Computed values

* Ta5Cu4Si4 (I4/m): r2SCAN states at the Fermi level per eV per atom of its element (Ta 5d) 0.46, states at the Fermi level per eV per atom of its element (Cu 3d) 0.075, states at the Fermi level per eV per atom of its element (Si 3p) 0.091
* ZnAgBa2 (Amm2): r2SCAN states at the Fermi level per eV per atom of its element (Ba 5d) 1.11, states at the Fermi level per eV per atom of its element (Ag 4d) 0.026, states at the Fermi level per eV per atom of its element (Zn 3d) 0.005
* Mn3GeN (Cmcm): r2SCAN states at the Fermi level per eV per atom of its element (Mn 3d) 0.42, states at the Fermi level per eV per atom of its element (Ge 4s) 0.020, states at the Fermi level per eV per atom of its element (Ge 4p) 0.21, states at the Fermi level per eV per atom of its element (N 2p) 0.081
* TlHg2Br (Cmcm): r2SCAN+rVV10 states at the Fermi level per eV per atom of its element (Hg 5d) 0.002, states at the Fermi level per eV per atom of its element (Tl 6s) 0.005, states at the Fermi level per eV per atom of its element (Tl 6p) 0.089, states at the Fermi level per eV per atom of its element (Br 4p) 0.014
* Sc2Rh2Ga3 (C2/m): r2SCAN states at the Fermi level per eV per atom of its element (Sc 3d) 0.67, states at the Fermi level per eV per atom of its element (Rh 4d) 0.26, states at the Fermi level per eV per atom of its element (Ga 4s) 0.034, states at the Fermi level per eV per atom of its element (Ga 4p) 0.31
* Ba2In3Ge (Pmm2): r2SCAN states at the Fermi level per eV per atom of its element (Ba 5d) 0.57, states at the Fermi level per eV per atom of its element (In 5s) 0.015, states at the Fermi level per eV per atom of its element (In 5p) 0.31, states at the Fermi level per eV per atom of its element (Ge 4s) 0.023, states at the Fermi level per eV per atom of its element (Ge 4p) 0.19
* Zr6PtBr15 (Im-3m): r2SCAN+rVV10 states at the Fermi level per eV per atom of its element (Pt 5d) 1.04, states at the Fermi level per eV per atom of its element (Zr 4d) 1.42, states at the Fermi level per eV per atom of its element (Br 4p) 0.049
* AuPtSc2 (Pmc21): r2SCAN states at the Fermi level per eV per atom of its element (Sc 3d) 0.81, states at the Fermi level per eV per atom of its element (Pt 5d) 0.10, states at the Fermi level per eV per atom of its element (Au 5d) 0.048
* Y2RhCu (Fm-3m): r2SCAN states at the Fermi level per eV per atom of its element (Y 4d) 0.68, states at the Fermi level per eV per atom of its element (Rh 4d) 0.31, states at the Fermi level per eV per atom of its element (Cu 3d) 0.12
* Sn4Sr12N3 (P4/mmm): r2SCAN states at the Fermi level per eV per atom of its element (Sr 4d) 0.32, states at the Fermi level per eV per atom of its element (Sn 5s) 0.006, states at the Fermi level per eV per atom of its element (Sn 5p) 1.37, states at the Fermi level per eV per atom of its element (N 2p) 0.26
* Sc4MgRh2Ga (R-3m): r2SCAN states at the Fermi level per eV per atom of its element (Sc 3d) 0.60, states at the Fermi level per eV per atom of its element (Rh 4d) 0.30, states at the Fermi level per eV per atom of its element (Ga 4s) 0.041, states at the Fermi level per eV per atom of its element (Ga 4p) 0.23
* CoIr2Zn (R3m): r2SCAN states at the Fermi level per eV per atom of its element (Co 3d) 1.11, states at the Fermi level per eV per atom of its element (Ir 5d) 0.58, states at the Fermi level per eV per atom of its element (Zn 3d) 0.011
* Au2AgY (Pmmn): r2SCAN states at the Fermi level per eV per atom of its element (Y 4d) 0.77, states at the Fermi level per eV per atom of its element (Ag 4d) 0.029, states at the Fermi level per eV per atom of its element (Au 5d) 0.053
* Cu4ZrSc3 (P4/mmm): r2SCAN states at the Fermi level per eV per atom of its element (Sc 3d) 0.74, states at the Fermi level per eV per atom of its element (Zr 4d) 1.04, states at the Fermi level per eV per atom of its element (Cu 3d) 0.10
* ZnAg2Mg3 (P4/mmm): r2SCAN states at the Fermi level per eV per atom of its element (Ag 4d) 0.026, states at the Fermi level per eV per atom of its element (Zn 3d) 0.004
* Hf4Ti2C3Sb3 (C2/c): r2SCAN states at the Fermi level per eV per atom of its element (Hf 5d) 0.50, states at the Fermi level per eV per atom of its element (Ti 3d) 0.88, states at the Fermi level per eV per atom of its element (C 2p) 0.083, states at the Fermi level per eV per atom of its element (Sb 5s) 0.025, states at the Fermi level per eV per atom of its element (Sb 5p) 0.52
* FeCa2O4 (Cmce): r2SCAN+U states at the Fermi level per eV per atom of its element (Ca 3d) 0.006, states at the Fermi level per eV per atom of its element (Fe 3d) 0.11, states at the Fermi level per eV per atom of its element (O 2p) 0.078
* Ag4TeSe5 (I4/m): r2SCAN states at the Fermi level per eV per atom of its element (Ag 4d) 0.22, states at the Fermi level per eV per atom of its element (Te 5s) 0.081, states at the Fermi level per eV per atom of its element (Te 5p) 0.18, states at the Fermi level per eV per atom of its element (Se 4p) 0.63
* In2Ca5 (R-3m): r2SCAN states at the Fermi level per eV per atom of its element (Ca 3d) 0.10, states at the Fermi level per eV per atom of its element (In 5s) 0.001, states at the Fermi level per eV per atom of its element (In 5p) 0.22
* Nb5P4 (I4/m): r2SCAN states at the Fermi level per eV per atom of its element (Nb 4d) 0.52, states at the Fermi level per eV per atom of its element (P 3p) 0.14
* TiHfCSb (P-3m1): r2SCAN states at the Fermi level per eV per atom of its element (Hf 5d) 0.48, states at the Fermi level per eV per atom of its element (Ti 3d) 1.15, states at the Fermi level per eV per atom of its element (C 2p) 0.085, states at the Fermi level per eV per atom of its element (Sb 5s) 0.025, states at the Fermi level per eV per atom of its element (Sb 5p) 0.54
* Pd14TaZr (P4/mmm): r2SCAN states at the Fermi level per eV per atom of its element (Zr 4d) 0.47, states at the Fermi level per eV per atom of its element (Ta 5d) 0.69, states at the Fermi level per eV per atom of its element (Pd 4d) 0.68
* Co7Ir (Fm-3m): r2SCAN states at the Fermi level per eV per atom of its element (Co 3d) 0.59, states at the Fermi level per eV per atom of its element (Ir 5d) 0.49
* Hf4C3P (R-3m): r2SCAN states at the Fermi level per eV per atom of its element (Hf 5d) 0.18, states at the Fermi level per eV per atom of its element (C 2p) 0.065, states at the Fermi level per eV per atom of its element (P 3p) 0.12